First-principles data

Formula & Symmetry & System & Functional & Result \\
\hline
Mn$_{2}$FePt$_{2}$Ni$_{7}$ & Cmmm & neutral Pt monovacancy (V$_{\mathrm{Pt}}$), 24 atoms/cell & r2SCAN meta-GGA & D(E) averaged from about 0.4 eV below to about 0.4 eV above E$_{F}$ 0.620 states/eV per atom; spin polarization near E$_{F}$ -43.23 %; net spin magnetisation per cell 31.75 μ_B; highest spin moment of any atom 3.833 μ_B \\
MnAl$_{5}$ & P2$_{1}$/m & Pb incorporated on the Al sublattice (Pb$_{\mathrm{Al}}$) (site 4 of 4), substitution level 1/30 & HISS & D(E) averaged from about 0.4 eV below to about 0.4 eV above E$_{F}$ 0.304 states/eV per atom \\
NbNi$_{3}$ & R$\bar{3}$m & - & EV93 & D(E) averaged from about 0.4 eV below to about 0.4 eV above E$_{F}$ 0.857 states/eV per atom \\
K$_{2}$HfTaO$_{6}$ & Fm$\bar{3}$m & Cs incorporated on the K sublattice (Cs$_{\mathrm{K}}$), substitution level 1/8 & r2SCAN meta-GGA & D(E) averaged from about 0.4 eV below to about 0.4 eV above E$_{F}$ 0.529 states/eV per atom \\
Ta$_{2}$Mo$_{5}$ & R$\bar{3}$m & neutral Mo monovacancy (V$_{\mathrm{Mo}}$) (next to 10 Mo and 4 Ta), 28 atoms/cell & r2SCAN+SOC & D(E) averaged from about 0.4 eV below to about 0.4 eV above E$_{F}$ 0.575 states/eV per atom \\
Ta3RuSe8 & Cm & - & optB88-vdW & D(E) averaged from about 0.4 eV below to about 0.4 eV above E$_{F}$ 0.457 states/eV per atom \\
BaGa$_{2}$Si$_{2}$ & Cmcm & - & vdW-DF-cx & D(E) averaged from about 0.4 eV below to about 0.4 eV above E$_{F}$ 0.195 states/eV per atom \\
BaMg4Ge2Si & P4/mmm & neutral Si vacancy, 32-atom cell & r2SCAN+SOC & D(E) averaged from about 0.4 eV below to about 0.4 eV above E$_{F}$ 0.218 states/eV per atom \\
Hf$_{5}$ZrTi$_{2}$N$_{4}$ & P1 & neutral Hf monovacancy (V$_{\mathrm{Hf}}$) (site 4 of 4), 36 atoms/cell & r2SCAN meta-GGA & D(E) averaged from about 0.4 eV below to about 0.4 eV above E$_{F}$ 0.486 states/eV per atom \\
Ba5LaO6 & C2/m & neutral Ba vacancy (site 3 of 3), 36-atom cell & r2SCAN+D3(BJ)-ATM & D(E) averaged from about 0.4 eV below to about 0.4 eV above E$_{F}$ 0.116 states/eV per atom \\
ordered Ag$_{3}$In$_{0.5}$Al$_{0.5}$ & R$\bar{3}$ & neutral In on the Al site (In$_{\mathrm{Al}}$), 32 atoms/cell & r2SCAN meta-GGA & D(E) averaged from about 0.4 eV below to about 0.4 eV above E$_{F}$ 0.261 states/eV per atom \\
Hf$_{3}$Ti$_{2}$C$_{2}$N$_{3}$ & Imm2 & neutral Hf monovacancy (V$_{\mathrm{Hf}}$) (site 3 of 3), 50 atoms/cell & BEEF-vdW & D(E) averaged from about 0.4 eV below to about 0.4 eV above E$_{F}$ 0.247 states/eV per atom \\
Sc$_{2}$Ir$_{6}$B & Fm$\bar{3}$m & Ti incorporated on the Sc sublattice (Ti$_{\mathrm{Sc}}$), substitution level 1/8 & optB88-vdW & D(E) averaged from about 0.4 eV below to about 0.4 eV above E$_{F}$ 0.439 states/eV per atom \\
CaMg11Pd & P-1 & - & HSE06 hybrid DFT & D(E) averaged from about 0.4 eV below to about 0.4 eV above E$_{F}$ 0.430 states/eV per atom \\
Sc$_{2}$Mn$_{2}$CSi$_{2}$ & I4/mmm & neutral C on the Si site (C$_{\mathrm{Si}}$), 35 atoms/cell & HISS & D(E) averaged from about 0.4 eV below to about 0.4 eV above E$_{F}$ 0.227 states/eV per atom; spin polarization near E$_{F}$ 53.06 %; net spin magnetisation per cell 40.03 μ_B; highest spin moment of any atom 3.378 μ_B \\
TiAgCuAl$_{9}$ & P4mm & neutral Al monovacancy (V$_{\mathrm{Al}}$) (next to 2 Ag, 8 Al and 2 Cu), 24 atoms/cell & r2SCAN meta-GGA & D(E) averaged from about 0.4 eV below to about 0.4 eV above E$_{F}$ 0.394 states/eV per atom \\